Simulation summary

K3LiPtO4 (C2/c) by r2SCAN -> calculated band gap 0.31 eV
MgV4O9 (P4/n) by HSE06 -> calculated band gap 3.89 eV
O4 Rb2 Sr1 Zn2 (C2/m, no. 12) by HSE06 -> calculated band gap 3.32 eV
Ag1 F6 In1 Pb1 (P4$_2$nm, no. 102) by r2SCAN -> calculated band gap 3.41 eV